The band of the symmetric Ge-H stretch of GeH3 bonded to Ge (one mode per cell) at the reacting site after the step Ge2H6(g) → Ge2H5* + H* (at the two atoms of one dimer (bare Si and bare Si)) on otherwise H-covered Si(001)-2×1 (2.4 nm² cell) was studied in GGA-PBEsol (remark: the product may have lower forms), where its harmonic vibrational frequency equals 2057 cm^-1. Within transition-state theory on rev-vdW-DF2 with r2SCAN+rVV10's prefactor, a single Rh atom adsorbed on monolayer 1T-SnS2 (remark: the same calculation in r2SCAN+rVV10 missed its lab check on barriers) is found to have a per-path rate constant for hopping in the lowest-barrier direction at 25 °C of 4.2e-15 s⁻¹, a per-path rate constant for hopping in the lowest-barrier direction at 100 °C of 1.3e-09 s⁻¹, a per-path rate constant for hopping in the lowest-barrier direction at 250 °C of 0.0022 s⁻¹ and a per-path rate constant for hopping in the lowest-barrier direction at 400 °C of 6.5 s⁻¹. Within r2SCAN ΔSCF, a Ga atom (neighbours O at 1.82, 1.85 and 1.86 Å; H at 1.63 Å; nearest metal Ga at 3.10 Å; 1.63 Å from the defect) at an O vacancy holding two H (charge 0; as two H on metals; the missing O was bonded to 2 In and 2 Ga; nearest metals Ga at 2.0 Å, Ga at 2.0 Å, In at 2.6 Å, In at 2.6 Å and Ga at 3.5 Å) in amorphous ternary oxide containing indium and gallium in a mole ratio of 2 to 1 (remark: not checked against measurements; a learned potential made the glass) is found to have a XPS chemical shift ΔEb of the Ga 2p level relative to its mean in the defect-free film of 0.39 eV. Within r2SCAN with a full core hole, the mean spectrum of 8 random O atoms in amorphous oxide with a metal composition of In:Ga:Zn = 2:2:1 (sample 8, generated by quenching, no defect introduced, smeared by 1 eV, energy axis anchored to the peak position measured for ZnO) (remark: such values missed their lab check; a learned potential made the glass) is found to have a photon energy at which the O K-edge absorption cross section first reaches 0.25 Mb of 532.09 eV, an O K-edge XAS centroid (528–548 eV) of 538.55 eV, an O K-edge XAS peak position (1st of 2 peaks) of 534.0 eV and a photon energy of O K-edge absorption peak 2 of 2 of 538.2 eV. Within r2SCAN on HSE06 geometries, Si on Hf's site next to Ti on Hf's site in monoclinic HfO2 (space group P21/c) (charge -1, spin 1/2, about C1 symmetry, nucleus: Hf with 7 O at 2.05 to 2.25 Å, 3.33 Å from the atom with the most spin) is found to have a Voronoi atomic spin population ρ of 0.004 electrons. F on C's site next to a vacancy of C in 4H-SiC (space group P63mc) (on the quasi-cubic site of C and the quasi-cubic site of C, net spin 1 μB at charge +2 and 0 μB at charge +1, in a metastable form at charge +1) was studied in DD-r2SCAN (remark: such values missed their lab check), where its energy released on relaxing charge state +2 from the equilibrium geometry of charge state +1 to its own equals 0.50 eV, its Huang–Rhys factor in charge state +2, starting from the geometry of charge state +1 equals 9.6, its ħω_eff, charge state q = +2, along the +2/+1 configuration coordinate equals 46 meV, its energy released on relaxing charge state +1 from the equilibrium geometry of charge state +2 to its own equals 0.55 eV, its Huang–Rhys factor in charge state +1, starting from the geometry of charge state +2 equals 9.7 and its ħω_eff, charge state q = +1, along the +2/+1 configuration coordinate equals 52 meV. Within PBEsol on HSE06 geometries, a titanium–sodium defect pair (TiMg–NaMg) in B1 MgO (charge 0, spin 1/2, about Cs symmetry, nucleus: Na with 6 O at 2.19 to 2.24 Å, part of the defect, 2.97 Å from the atom with the most spin) (remark: the isotropic part lacks core polarization) is found to have an a_iso(²³Na) of -0.27 MHz and an anisotropic ²³Na hyperfine constant b (A∥ = a + 2b) of 0.79 MHz. Within r2SCAN+rVV10, MoF6 adsorbed on bare Ta(110) (coverage 0.81 per nm², intact) (remark: partly dissociated, with a bond stretched by over 18%; at best metastable, as a reacted form is lower in r2SCAN+rVV10) is found to have a shortest F-Ta bond length between adsorbate and surface of 2.06 angstrom and a largest change in Mo-F bond length on adsorption of 0.384 angstrom.